DFT results

Q: What does RPBE//r2SCAN+rVV10 give for the etch step (*O)HfF3 + H2O(g) → *OH + HfF3(OH)(g) (H2O breaking the last Hf-O back bond; once the site has reacted with 2 HF; Hf in place of the reacting Si atom; the site also has a dative bond to *OH) on (101) surface of α-cristobalite SiO2 with a single-silanol density of 4.9 nm⁻² (simulation cell of 1.63 nm²) (remark: not checked against measurements; the reference surface relaxed to a lower form)?
A: The binding energy of the reactant to the surface (negative if bound) is -0.23 eV, the reaction energy from separated reactants to separated products is 0.35 eV and the reaction energy from separated reactants to separated products at the most favorable site found is 0.31 eV.

Q: What does RPBE//r2SCAN+rVV10 give for the reaction H2S(g) → SH* + H* (dissociative adsorption) at neighbouring atoms of two dimers in one row (bare Si and bare Si) on clean silicon (001) surface with a 2×1 reconstruction (A = 2.36 nm² per surface cell) (remark: not checked against measurements)?
A: The binding energy before reaction (negative if bound) is -0.49 eV.